First-principles data

Crystal; Symmetry; Case; Functional; DOS near EF (about ±0.4 eV) [states/eV per atom]
Pd5NiTe6; P-3m1; -; DFT (PBE); 0.578
SiMo4Ge7; Pm; -; DFT (PBEsol); 0.152
Ti2TaNbCo8; R3m; at 7.5 GPa; r2SCAN meta-GGA; 1.277
monoclinic Pb₂Ge₂SSe₇; Cm; -; r2SCAN+rVV10; 0.305